According to WC, a Pb substitutional on Ga (Pb$_{\mathrm{Ga}}$) (10-fold site) in Sc-Pd-Ga compound ScPdGa$_{4}$ (#11) (1 in 16) (remark: doubtful: it includes the strain energy of another functional's geometry) has a substitution energy of 0.84 eV.